DFT results

Crystal	Symmetry	Case	Theory	Result
CaGeS₂	Pmc2₁, orthorhombic	600 K	DFT-r2SCAN	lattice heat conductivity 1.4 W/m·K; isotopically pure lattice thermal conductivity 1.4 W/m·K; κph with boundary scattering for 100 nm grains 1.3 W/m·K; phonon thermal diffusivity Dph 0.71 mm²/s; ρc_v 1.92 MJ/(m³ K); heat-capacity-weighted mean anharmonic linewidth relative to frequency (%) 6.8
Cu(IO3)2·2H2O	P21/c	at 300 K	r²SCAN+rVV10	lattice heat conductivity 2.4 W/m·K; isotopically pure lattice thermal conductivity 2.4 W/m·K; κph with boundary scattering for 100 nm grains 2.0 W/m·K; phonon thermal diffusivity Dph 1.1 mm²/s; ρc_v 2.29 MJ/(m³ K); heat-capacity-weighted mean anharmonic linewidth relative to frequency (%) 3.6
Y₂NiRhO₆	P2₁/c, monoclinic	600 K	r²SCAN+U	κL along a 2.7 W/m·K; lattice thermal conductivity along the b axis 3.0 W/m·K; c-axis lattice thermal conductivity 2.7 W/m·K
Li₃BS₃	Pnma, orthorhombic	600 K	DFT-r2SCAN	κL along a 1.6 W/m·K; lattice thermal conductivity along the b axis 1.4 W/m·K; c-axis lattice thermal conductivity 1.5 W/m·K